Crystal & Symmetry & Method & Remark & Result \\
\hline
Bi2Au3Cs3 (041) surface & Cmce, orthorhombic & r²SCAN & perhaps lowered by a distortion & surface energy 0.3 J/m2 \\
Rh2SiSe5 & R-3m, rhombohedral & r²SCAN+rVV10 & - & energy of formation -0.4 eV/atom \\